According to PBEsol on HSE06 geometries, a Mn substitutional on Si in 3C-SiC (3C polytype, charge 0, spin 3/2, about Cs symmetry, nucleus: Si with 4 C at 1.88 to 1.89 Å, 3.09 Å from the atom with the most spin, mean of 2 alike, the higher in isotropic coupling's size of 2 such) (remark: the isotropic part lacks core polarization) has an isotropic hyperfine interaction with the ²⁹Si nucleus of -10.7 MHz and a ²⁹Si anisotropic HFCC A_aniso (A∥ = A_iso + 2A_aniso) of -0.83 MHz.
According to HSE06 hybrid DFT, a complex of a F interstitial defect and an O interstitial defect in zinc-blende Si0.5Ge0.5 (an ordered alloy, charge 0, spin 1/2, about Cs symmetry, nucleus: Si with 1 O at 1.62 Å, 1 F at 1.69 Å and 2 Ge at 2.37 Å, 2.85 Å from the atom with the most spin) (remark: this charge is never the stable one; sensitive to the k-mesh; the isotropic part lacks core polarization) has an isotropic hyperfine interaction with the ²⁹Si nucleus of 11.9 MHz and a ²⁹Si anisotropic HFCC A_aniso (A∥ = A_iso + 2A_aniso) of -5.22 MHz.